Simulation summary

amorphous AlF3 (a-AlF3), reaction Al(hfac)2* + F* + Hhfac(g) → Al(hfac)3* + HF(g) at a top Al atom (originally bonded to 5 F), 1.39 nm² cell; rev-vdW-DF2//r2SCAN+rVV10 (remark: not checked against measurements; a state may be metastable; crowded by its periodic images; one site of one small amorphous model); ligand uptake energy (negative = exothermic): 0.71 eV
amorphous HfOF2, reaction HfBr* + F* + SiBr4(g) → HfBr2* + SiFBr3(g) at a top Hf atom (originally bonded to 6 F), 1.39 nm² cell; HSE06-D3(BJ)//r2SCAN+rVV10 (remark: not checked against measurements; one site of one small amorphous model); ligand uptake energy (negative = exothermic): -0.47 eV
amorphous HfF4 (a-HfF4), reaction Hf* + F* + HI(g) → HfI* + HF(g) at a top Hf atom (originally bonded to 6 F), 1.39 nm² cell; ωB97M-V//r2SCAN+rVV10 (remark: not checked against measurements; one site of one small amorphous model); ligand uptake energy (negative = exothermic): 0.30 eV
β-ZrF4(100), reaction Zr(OCH3)3* + F* + Si(CH3)3(OCH3)(g) → Zr(OCH3)4* + SiF(CH3)3(g) at a top Zr atom (originally bonded to 6 F), 1.54 nm² cell; r2SCAN+rVV10 (remark: not checked against measurements; a state may be metastable); ligand uptake energy (negative = exothermic): -0.01 eV
fluorinated α-Al2O3(0001) with 10.2 F/nm², reaction Al(CH3)* + F* + CH4(g) → Al(CH3)2* + HF(g) at a top Al atom (originally bonded to 3 F and 3 O), in a rebuilt form of the surface, 1.37 nm² cell; RPBE//r2SCAN+rVV10 (remark: not checked against measurements; a state may be metastable; the starting site has a lower form; the surface has many rebuilt forms, and lower ones may exist); ligand uptake energy (negative = exothermic): 3.18 eV
fluorinated β-Ga2O3(010) with 11.6 F/nm², reaction Ga(acac)* + F* + Hacac(g) → Ga(acac)2* + HF(g) at a top Ga atom (originally bonded to 3 F and 2 O), 1.37 nm² cell; rev-vdW-DF2//r2SCAN+rVV10 (remark: not checked against measurements; a state may be metastable; the surface is metastable, as it has a lower form); ligand uptake energy (negative = exothermic): -0.05 eV
LiF(100), reaction Li* + F* + SiCl4(g) → LiCl* + SiFCl3(g) at a top Li atom (originally bonded to 5 F), 1.18 nm² cell; RPBE//r2SCAN+rVV10 (remark: not checked against measurements); ligand uptake energy (negative = exothermic): -0.01 eV
alpha-PdCl2(110), reaction Pd* + PMe3(g) → Pd(PMe3)* at a top Pd atom (originally bonded to 4 Cl), 1.55 nm² cell; rev-vdW-DF2//r2SCAN+rVV10 (remark: not checked against measurements); ligand uptake energy (negative = exothermic): -1.40 eV
NiF2(110), reaction Ni* + F* + Hhfac(g) → Ni(hfac)* + HF(g) at a top Ni atom (originally bonded to 5 F), 1.20 nm² cell; rev-vdW-DF2//r2SCAN+rVV10 (remark: not checked against measurements); ligand uptake energy (negative = exothermic): -0.64 eV
(100) surface of β-ZrF4, reaction Zr* + F* + HI(g) → ZrI* + HF(g) at a top Zr atom (originally bonded to 6 F), 1.54 nm² cell; rev-vdW-DF2//r2SCAN+rVV10 (remark: not checked against measurements); ligand uptake energy (negative = exothermic): 0.41 eV
amorphous AlOF (a-AlOF), reaction Al* + F* + CH4(g) → Al(CH3)* + HF(g) at a top Al atom (originally bonded to 4 F and 2 O), in a rebuilt form of the surface, 1.39 nm² cell; RPBE//r2SCAN+rVV10 (remark: not checked against measurements; one site of one small amorphous model); ligand uptake energy (negative = exothermic): 2.29 eV
MgCl2(10-14), reaction Mg* + CH3CN(g) → Mg(CH3CN)* at a top Mg atom (originally bonded to 5 Cl), 1.56 nm² cell; HSE06-D3(BJ)//r2SCAN+rVV10 (remark: not checked against measurements); ligand uptake energy (negative = exothermic): -0.90 eV